Computed values

r2SCAN predicts that HfMoP (hafnium molybdenum phosphide) [P$\bar{6}$2m] has a magnetic moment per atom of 0.00 μB/atom. r2SCAN predicts that PmLuO$_3$ (promethium lutetium oxide) [R3c] (remark: 4f moments left out) has a magnetic moment per atom of 0.00 μB/atom. r2SCAN gives CsZnGaS3 [P2221] a magnetic moment per atom of 0.00 μB/atom. r2SCAN gives Ba2TaMoO6 [R-3m] a magnetic moment per atom of 0.00 μB/atom. r2SCAN predicts that Ta$_2$Co$_2$NiSi (tantalum cobalt nickel silicide) [Ama2] has a magnetic moment per atom of 0.14 μB/atom. r2SCAN gives AcPt2Ge2 [I4/mmm] a magnetic moment per atom of 0.00 μB/atom. r2SCAN+U predicts that Co$_5$O$_8$ (cobalt oxide) [Imm2] has a magnetic moment per atom of 0.00 μB/atom. r2SCAN+U gives Fe$_3$OsO$_8$ (iron osmium oxide) [Cmmm] a magnetic moment per atom of 0.00 μB/atom. r2SCANh predicts that chalcopyrite ZnSiAs2 [I-42d] has a magnetic moment per atom of 0.00 μB/atom. r2SCAN gives LuMg$_3$N$_3$ (lutetium magnesium nitride) [R$\bar{3}$] a magnetic moment per atom of 0.00 μB/atom. r2SCAN gives Rb$_2$KScF$_6$ (rubidium potassium scandium fluoride) [R3] a magnetic moment per atom of 0.00 μB/atom. r2SCAN gives Rb$_2$MnCrO$_4$ (rubidium manganese chromium oxide) [I$\bar{4}$] a magnetic moment per atom of 0.38 μB/atom. r2SCAN predicts that MgMn3C4 [P-43m] has a magnetic moment per atom of 0.80 μB/atom. HSEsol gives Cl$_4$Ge [P2$_1$/c] a magnetic moment per atom of 0.00 μB/atom. r2SCAN gives intermetallic MnFe$_2$Co$_3$ [Cmmm] a magnetic moment per atom of 2.33 μB/atom. r2SCAN predicts that CuNiO$_2$ (copper nickel oxide) [C2/c] has a magnetic moment per atom of 0.00 μB/atom. HSE06 predicts that double perovskite O$_6$Sr$_2$TaY has a magnetic moment per atom of 0.00 μB/atom. r2SCAN predicts that CsTl$_4$F$_5$ (cesium thallium fluoride) [Cmcm] has a magnetic moment per atom of 0.00 μB/atom. r2SCAN predicts that intermetallic Ti$_3$ZnGa$_2$Al$_4$ [Cmmm] has a magnetic moment per atom of 0.00 μB/atom. r2SCAN+rVV10 gives Rb$_2$TlSb$_3$ (rubidium thallium antimonide) [R3m] a magnetic moment per atom of 0.00 μB/atom. PBE predicts that BaAuGe$_3$ (barium gold germanide) [I4mm] has a magnetic moment per atom of 0.00 μB/atom. r2SCAN+rVV10 gives ClOSc$_2$ [R$\bar{3}$m] a magnetic moment per atom of 0.00 μB/atom. PBE gives Li$_2$O$_3$Si [C2/c] a magnetic moment per atom of 0.00 μB/atom. r2SCAN+U predicts that CaCoO$_6$Si$_2$ pyroxene has a magnetic moment per atom of 0.00 μB/atom. r2SCAN predicts that intermetallic Rb$_2$MgPb [Cmcm] has a magnetic moment per atom of 0.00 μB/atom. r2SCAN gives CaWO$_4$ (calcium tungsten oxide) [Cmcm] a magnetic moment per atom of 0.00 μB/atom. r2SCAN+U+rVV10 predicts that CrBr$_2$ (chromium bromide) [Pnnm] has a magnetic moment per atom of 1.33 μB/atom. r2SCAN+U predicts that Mn$_5$VO$_8$ (manganese vanadium oxide) [Cm] (remark: the magnetic order is undecided) has a magnetic moment per atom of 0.00 μB/atom. r2SCAN predicts that Ba$_4$PbBiO$_8$ (barium lead bismuth oxide) [P2/m] has a magnetic moment per atom of 0.00 μB/atom. r2SCAN gives VWC$_2$ (vanadium tungsten carbide) [R$\bar{3}$m] a magnetic moment per atom of 0.00 μB/atom. PBE gives Ta$_6$Cu$_5$Al$_5$Si$_2$ (tantalum copper aluminum silicide) [C2/m] a magnetic moment per atom of 0.00 μB/atom. r2SCAN gives Ba$_3$FeO$_5$ (barium iron oxide) [Ibam] a magnetic moment per atom of 0.00 μB/atom.